single Rh atom on unsupported 1H-phase MoS₂ monolayer with one Mo atom removed / HSE06+rVV10 on r²SCAN+rVV10 geometries (remark: not checked against measurements; a trap on the path costs more to leave; assumes that the spin changes freely; leaving the opening costs more) / through-plane migration barrier across the sheet from the landing site 0.14 eV
one Al atom on free-standing pristine graphene sheet under 4% biaxial tension / r²SCAN+rVV10 (remark: not checked against measurements) / through-plane migration barrier across the sheet from the landing site 7.15 eV
one Ta atom on suspended single-layer 1H-WSe₂ with a pair of neighbouring V_Se in the upper face / rev-vdW-DF2 on r²SCAN+rVV10 geometries (remark: not checked against measurements; from below, a trap on the path costs more to leave; assumes that the spin changes freely) / activation energy for passing through the sheet from above, starting from the landing site 4.77 eV
isolated Sn atom on defective free-standing ML 1H-MoS₂ (one V_S, upper S sublayer) / HSE06+rVV10 on r²SCAN+rVV10 geometries (remark: not checked against measurements; assumes that the spin changes freely) / activation energy for passing through the sheet from above, starting from the landing site 6.92 eV / permeation barrier through the sheet from the lower side, relative to the adsorption site where the atom lands 5.13 eV
one Y atom on free-standing graphene with a divacancy whose 4 rim atoms are replaced by O / rev-vdW-DF2 on r²SCAN+rVV10 geometries (remark: not checked against measurements; a trap on the path costs more to leave; leaving the opening costs more) / through-plane migration barrier across the sheet from the landing site 1.03 eV
Re single atom on defective free-standing graphene with one C vacancy / r²SCAN+rVV10 (remark: not checked against measurements; assumes that the spin changes freely; leaving the opening costs more) / through-plane migration barrier across the sheet from the landing site 3.68 eV
one Hf atom on free-standing monolayer 1H-WS2 with two S vacancies, one in each face and as close as they can be / HSE06+rVV10 on r²SCAN+rVV10 geometries (remark: not checked against measurements) / through-plane migration barrier across the sheet from the landing site 5.29 eV
Ir on free-standing 1L h-BN with a V_B whose 3 under-coordinated rim atoms are replaced by O / r²SCAN+rVV10 (remark: not checked against measurements) / through-plane migration barrier across the sheet from the landing site 1.87 eV
one Hf atom on free-standing pristine monolayer 1H-MoSe2 / HSE06+rVV10 on r²SCAN+rVV10 geometries (remark: not checked against measurements; the top is a crossing of two electronic states; a lower path may be missing; a trap on the path costs more to leave; the highest hop lies on one face, not in the crossing; assumes that the spin changes freely) / through-plane migration barrier across the sheet from the landing site 0.29 eV
lone Na atom on a substrate-free pristine InSe single layer / HSE06+rVV10 on r²SCAN+rVV10 geometries (remark: not checked against measurements) / through-plane migration barrier across the sheet from the landing site 2.39 eV
single Ag atom on freestanding 1H-WS₂ monolayer with an S divacancy formed by removing the top and bottom S atoms of one column / rev-vdW-DF2 on r²SCAN+rVV10 geometries (remark: not checked against measurements) / through-plane migration barrier across the sheet from the landing site 5.08 eV
single Ni atom on freestanding 1H-WS₂ monolayer with an S divacancy formed by removing the top and bottom S atoms of one column / RPBE on r²SCAN+rVV10 geometries (remark: not checked against measurements) / through-plane migration barrier across the sheet from the landing site 3.04 eV
one Cr atom on suspended single-layer 1T-TiS₂ with a closest-spaced pair of V_S, one per face / r²SCAN+rVV10 (remark: not checked against measurements; the empty opening is metastable; assumes that the spin changes freely) / through-plane migration barrier across the sheet from the landing site 1.50 eV
single K atom on free-standing monolayer 1H-MoTe₂ with one Te of the top layer substituted by O / HSE06+rVV10 on r²SCAN+rVV10 geometries (remark: not checked against measurements) / activation energy for passing through the sheet from above, starting from the landing site 5.01 eV / permeation barrier through the sheet from the lower side, relative to the adsorption site where the atom lands 4.37 eV
one Re atom on suspended single-layer 1T-SnS₂ with a closest-spaced pair of V_S, one per face / HSE06+rVV10 on r²SCAN+rVV10 geometries (remark: not checked against measurements; the top is a crossing of two electronic states) / through-plane migration barrier across the sheet from the landing site 2.21 eV
one Cl atom on free-standing graphene with a six-atom hole (one ring) whose 6 rim atoms each carry one H / rev-vdW-DF2 on r²SCAN+rVV10 geometries (remark: r2SCAN+rVV10 missed the one such barrier measured; partly strain, at r2SCAN+rVV10's lattice constant) / through-sheet diffusion barrier measured from the landing position 1.54 eV / TS energy for crossing the sheet (free-atom reference) -0.19 eV / energy relative to ½ Cl2 (at the transition state for passing through) 1.23 eV
one Au atom on suspended single-layer 1T-HfSe₂ with a closest-spaced pair of V_Se, one per face / rev-vdW-DF2 on r²SCAN+rVV10 geometries (remark: not checked against measurements; the empty opening is metastable; leaving the opening costs more) / through-plane migration barrier across the sheet from the landing site 0.89 eV
one W atom on free-standing monolayer 1H-MoSe2 with one Se vacancy in the upper face / HSE06+rVV10 on r²SCAN+rVV10 geometries (remark: not checked against measurements; assumes that the spin changes freely) / activation energy for passing through the sheet from above, starting from the landing site 4.01 eV / permeation barrier through the sheet from the lower side, relative to the adsorption site where the atom lands 2.46 eV
one Ti atom on free-standing pristine monolayer 1T-HfS2 / r²SCAN+rVV10 (remark: not checked against measurements; assumes that the spin changes freely) / through-plane migration barrier across the sheet from the landing site 3.31 eV
one Bi atom on free-standing monolayer 1H-MoSe2 with a vacancy of one Mo and three of its Se neighbours (cut from the upper face) / HSE06+rVV10 on r²SCAN+rVV10 geometries (remark: not checked against measurements; leaving the opening costs more) / activation energy for passing through the sheet from above, starting from the landing site 1.22 eV / permeation barrier through the sheet from the lower side, relative to the adsorption site where the atom lands 1.14 eV
lone Sb atom on a substrate-free pristine GaSe single layer / rev-vdW-DF2 on r²SCAN+rVV10 geometries (remark: not checked against measurements; assumes that the spin changes freely) / through-plane migration barrier across the sheet from the landing site 0.79 eV
isolated Bi atom on defective free-standing ML 1T-HfSe₂ (one V_Se, upper Se sublayer) / rev-vdW-DF2 on r²SCAN+rVV10 geometries (remark: not checked against measurements; may not be converged) / activation energy for passing through the sheet from above, starting from the landing site 3.83 eV / permeation barrier through the sheet from the lower side, relative to the adsorption site where the atom lands 1.60 eV
Au adatom on freestanding 1H-MoS₂ (monolayer) with one Mo atom substituted by Re / RPBE on r²SCAN+rVV10 geometries (remark: not checked against measurements) / through-plane migration barrier across the sheet from the landing site 6.20 eV
one Co atom on free-standing graphene with a single C vacancy, at 4% biaxial tension / r²SCAN+rVV10 (remark: not checked against measurements; leaving the opening costs more) / through-plane migration barrier across the sheet from the landing site 1.56 eV
isolated Ir atom on defective free-standing ML 1H-MoS₂ (one V_S, upper S sublayer) / HSE06+rVV10 on r²SCAN+rVV10 geometries (remark: not checked against measurements) / activation energy for passing through the sheet from above, starting from the landing site 3.98 eV / permeation barrier through the sheet from the lower side, relative to the adsorption site where the atom lands 1.68 eV
isolated Pd atom on defective free-standing ML 1T-PtS₂ (one V_S, upper S sublayer) / HSE06+rVV10 on r²SCAN+rVV10 geometries (remark: not checked against measurements) / activation energy for passing through the sheet from above, starting from the landing site 3.96 eV / permeation barrier through the sheet from the lower side, relative to the adsorption site where the atom lands 2.22 eV
Fe on free-standing 1L h-BN with an H-passivated single-ring hexavacancy, one H on each of its 6 edge atoms / HSE06+rVV10 on r²SCAN+rVV10 geometries (remark: not checked against measurements; a lower path may be missing; assumes that the spin changes freely) / through-plane migration barrier across the sheet from the landing site 1.26 eV
single Cr atom on freestanding 1H-phase WSe₂ monolayer with both Se atoms removed from each of two neighbouring columns / rev-vdW-DF2 on r²SCAN+rVV10 geometries (remark: not checked against measurements; assumes that the spin changes freely; leaving the opening costs more) / through-plane migration barrier across the sheet from the landing site 0.66 eV
one Pt atom on free-standing pristine monolayer 1H-MoS2 / HSE06+rVV10 on r²SCAN+rVV10 geometries (remark: not checked against measurements) / through-plane migration barrier across the sheet from the landing site 4.20 eV
one In atom on free-standing nanoporous graphene with a pore made by removing one carbon hexagon, its 6 rim atoms replaced by N / HSE06+rVV10 on r²SCAN+rVV10 geometries (remark: not checked against measurements; leaving the opening costs more) / through-plane migration barrier across the sheet from the landing site 0.23 eV
one Ru atom on substrate-free monolayer 1H-MoS₂ with a Mo-centred vacancy including three of its first-shell S atoms (cut from the top face) / rev-vdW-DF2 on r²SCAN+rVV10 geometries (remark: not checked against measurements; assumes that the spin changes freely; leaving the opening costs more) / activation energy for passing through the sheet from above, starting from the landing site 0.83 eV / permeation barrier through the sheet from the lower side, relative to the adsorption site where the atom lands 0.00 eV
one Ti atom on free-standing monolayer 1H-MoTe2 with two Te vacancies, one in each face and as close as they can be / rev-vdW-DF2 on r²SCAN+rVV10 geometries (remark: not checked against measurements; assumes that the spin changes freely; leaving the opening costs more) / through-plane migration barrier across the sheet from the landing site 1.03 eV